Calculated properties

Formula & Theory & Remark & Result \\
\hline
pseudomorphic Cu on graphene & r2SCAN+rVV10 & this method missed its lab check on wetting & energy per atom to add monolayer 1 from the unstrained bulk metal (negative if it wets) 0.91 eV; energy per atom to add monolayer 2 from the unstrained bulk metal 0.20 eV; energy per atom to add monolayer 3 from the unstrained bulk metal 0.01 eV; change in surface energy from the first monolayer, against the bulk metal 2.79 J/m²; binding energy per atom of the first monolayer against free atoms (positive if bound) 3.23 eV \\
Os grown pseudomorphically on Ni(110) & rev-vdW-DF2 & the same calculation in r2SCAN+rVV10 missed its lab check on wetting; the program warned about an electronic state & energy per atom to add monolayer 1 from the unstrained bulk metal (negative if it wets) 1.12 eV; energy per atom to add monolayer 2 from the unstrained bulk metal 0.65 eV; energy per atom to add monolayer 3 from the unstrained bulk metal 0.97 eV; change in surface energy from the first monolayer, against the bulk metal 2.07 J/m²; binding energy per atom of the first monolayer against free atoms (positive if bound) 7.60 eV; energy per atom to bury the first monolayer under the substrate's top layer -0.68 eV \\
pseudomorphic W on bare ZrN(100) & rev-vdW-DF2 & the same calculation in r2SCAN+rVV10 missed its lab check on wetting & energy per atom to add monolayer 1 from the unstrained bulk metal (negative if it wets) 2.62 eV; energy per atom to add monolayer 2 from the unstrained bulk metal -1.05 eV; energy per atom to add monolayer 3 from the unstrained bulk metal 0.47 eV; change in surface energy from the first monolayer, against the bulk metal 4.01 J/m²; binding energy per atom of the first monolayer against free atoms (positive if bound) 6.11 eV \\
pseudomorphic Pd on V(100) & PBEsol & the same calculation in r2SCAN+rVV10 missed its lab check on wetting & energy per atom to add monolayer 1 from the unstrained bulk metal (negative if it wets) -1.16 eV; energy per atom to add monolayer 2 from the unstrained bulk metal 0.08 eV; energy per atom to add monolayer 3 from the unstrained bulk metal 0.13 eV; change in surface energy from the first monolayer, against the bulk metal -2.12 J/m²; binding energy per atom of the first monolayer against free atoms (positive if bound) 5.60 eV; energy per atom to bury the first monolayer under the substrate's top layer 1.16 eV \\
Ti grown pseudomorphically on Rh(110) & PBEsol & the same calculation in r2SCAN+rVV10 missed its lab check on wetting & energy per atom to add monolayer 1 from the unstrained bulk metal (negative if it wets) -1.55 eV; energy per atom to add monolayer 2 from the unstrained bulk metal 0.41 eV; energy per atom to add monolayer 3 from the unstrained bulk metal -0.05 eV; change in surface energy from the first monolayer, against the bulk metal -2.45 J/m²; binding energy per atom of the first monolayer against free atoms (positive if bound) 7.37 eV; energy per atom to bury the first monolayer under the substrate's top layer -0.42 eV \\
Fe grown pseudomorphically on Ag(110) & r2SCAN+rVV10 & this method missed its lab check on wetting & energy per atom to add monolayer 1 from the unstrained bulk metal (negative if it wets) 1.45 eV; change in surface energy from the first monolayer, against the bulk metal 1.98 J/m²; binding energy per atom of the first monolayer against free atoms (positive if bound) 3.43 eV; energy per atom to bury the first monolayer under the substrate's top layer -0.21 eV \\
pseudomorphic Ru on Au(111) & PBEsol & the same calculation in r2SCAN+rVV10 missed its lab check on wetting & energy per atom to add monolayer 1 from the unstrained bulk metal (negative if it wets) 1.85 eV; energy per atom to add monolayer 2 from the unstrained bulk metal -0.27 eV; energy per atom to add monolayer 3 from the unstrained bulk metal 0.22 eV; change in surface energy from the first monolayer, against the bulk metal 4.12 J/m²; binding energy per atom of the first monolayer against free atoms (positive if bound) 5.91 eV; energy per atom to bury the first monolayer under the substrate's top layer -0.65 eV \\
Al grown pseudomorphically on Os(0001) & PBEsol & the same calculation in r2SCAN+rVV10 missed its lab check on wetting & energy per atom to add monolayer 1 from the unstrained bulk metal (negative if it wets) -0.98 eV; energy per atom to add monolayer 2 from the unstrained bulk metal -0.22 eV; energy per atom to add monolayer 3 from the unstrained bulk metal 0.15 eV; change in surface energy from the first monolayer, against the bulk metal -2.44 J/m²; binding energy per atom of the first monolayer against free atoms (positive if bound) 4.79 eV; energy per atom to bury the first monolayer under the substrate's top layer 0.38 eV \\
pseudomorphic Os on W(110) & rev-vdW-DF2 & the same calculation in r2SCAN+rVV10 missed its lab check on wetting & energy per atom to add monolayer 1 from the unstrained bulk metal (negative if it wets) 0.11 eV; energy per atom to add monolayer 2 from the unstrained bulk metal 0.60 eV; energy per atom to add monolayer 3 from the unstrained bulk metal 0.42 eV; change in surface energy from the first monolayer, against the bulk metal 0.26 J/m²; binding energy per atom of the first monolayer against free atoms (positive if bound) 8.60 eV \\
pseudomorphic Ta on Rh(110) & rev-vdW-DF2 & the same calculation in r2SCAN+rVV10 missed its lab check on wetting & energy per atom to add monolayer 1 from the unstrained bulk metal (negative if it wets) -0.50 eV; energy per atom to add monolayer 2 from the unstrained bulk metal 0.28 eV; energy per atom to add monolayer 3 from the unstrained bulk metal 0.19 eV; change in surface energy from the first monolayer, against the bulk metal -0.79 J/m²; binding energy per atom of the first monolayer against free atoms (positive if bound) 8.76 eV; energy per atom to bury the first monolayer under the substrate's top layer -1.00 eV \\
pseudomorphic Ni on Pt(111) & PBEsol & the same calculation in r2SCAN+rVV10 missed its lab check on wetting & energy per atom to add monolayer 1 from the unstrained bulk metal (negative if it wets) 0.37 eV; energy per atom to add monolayer 2 from the unstrained bulk metal 0.20 eV; energy per atom to add monolayer 3 from the unstrained bulk metal 0.35 eV; change in surface energy from the first monolayer, against the bulk metal 0.89 J/m²; binding energy per atom of the first monolayer against free atoms (positive if bound) 5.09 eV; energy per atom to bury the first monolayer under the substrate's top layer -0.59 eV \\
Os grown pseudomorphically on Ag(110) & rev-vdW-DF2 & the same calculation in r2SCAN+rVV10 missed its lab check on wetting & energy per atom to add monolayer 1 from the unstrained bulk metal (negative if it wets) 3.63 eV; energy per atom to add monolayer 2 from the unstrained bulk metal -0.57 eV; change in surface energy from the first monolayer, against the bulk metal 4.87 J/m²; binding energy per atom of the first monolayer against free atoms (positive if bound) 5.08 eV; energy per atom to bury the first monolayer under the substrate's top layer -0.83 eV \\